First-principles data

CuTlPSe3 (P21/c, monoclinic) was studied in r2SCAN, where its E_f equals -0.3 eV atom⁻¹.

Within r2SCAN+rVV10, K4Ru2OCl10 (I4/mmm) is found to have an energy separation between the two highest valence bands of 0.00 eV.

Rh2PtCu (I-4m2) was studied in r2SCAN, where its CIE 1976 lightness equals 90, its CIE a* equals 0.00, its CIELAB b* equals 3 and its C* equals 3.

Within r2SCAN, Al2Cu2Pt2TiSc (P-4m2, tetragonal) is found to have a bare conduction-electron plasma energy Ep of 3.55 eV, a smallest eigenvalue of the unscreened plasma frequency tensor of 3.49 eV, a lowest plasmon excitation energy of 15.54 eV, a −ε1/ε2 at 633 nm of 0.01, an absorptance averaged over the solar spectrum in the opaque limit of 48 % and a VLT (10 nm film) of 29 %.

Within r2SCAN+rVV10, C9H6CoN8O2 (C2, monoclinic) is found to have a modulus of rigidity (G) of 12.0 GPa, a modulus of elasticity in tension of 31.9 GPa, a transverse contraction ratio of 0.32, a D_calc of 1.94 g/cc, a hydrostatic bulk modulus of 22.6 GPa and a universal elastic anisotropy index of 3.2.

Within r2SCAN, Ca3La3B5O15 (P63mc, hexagonal) is found to have a modulus of rigidity (G) of 60.8 GPa, a modulus of elasticity in tension of 156 GPa, a transverse contraction ratio of 0.28, a D_calc of 4.50 g/cc, a hydrostatic bulk modulus of 120 GPa and a universal elastic anisotropy index of 0.08.

Within r2SCAN, Au2Ag3Pd4 (C2/m, monoclinic) is found to have a CIE 1976 lightness of 81, a CIE a* of 1, a CIELAB b* of 4 and a C* of 4.

Within r2SCAN+U shifted to the HSE06 gap, Cr2PO4I (P21/c, monoclinic) is found to have a lowest photon energy with direct absorption coefficient α_dir ≥ 1 μm⁻¹ of 3.19 eV, a calculated excess of the optical onset over the energy gap of 0.05 eV, a lowest photon energy with direct absorption coefficient α_dir ≥ 10 μm⁻¹ of 5.04 eV, an α_direct at λ = 589 nm of 0.00 per μm and a η_max of an ideal 0.5 μm thick solar cell (direct transitions only) of 2.5 %.

Rh2Ni3Fe3 (Pmmm, orthorhombic) was studied in r2SCAN, where its mean imaginary part of the interband dielectric function from 800 to 2500 nm equals 34.

InZnPt2Sr (I-4m2, tetragonal) was studied in r2SCAN, where its calculated energy gap including spin-orbit interaction equals 0.00 eV.

CuPtHf (I4mm, tetragonal) was studied in r2SCAN, where its modulus of rigidity (G) equals 69.5 GPa, its modulus of elasticity in tension equals 185 GPa, its transverse contraction ratio equals 0.33, its D_calc equals 15 g/cc, its hydrostatic bulk modulus equals 180 GPa and its universal elastic anisotropy index equals 1.1.

Au2Y3 (P4/mbm, tetragonal) was studied in r2SCAN, where its absorption cross section per unit volume of a small sphere in water from 400 to 700 nm equals 34 μm²/μm³ and its absorption cross section per unit volume of a small sphere in water from 700 to 1350 nm equals 4.2 μm²/μm³.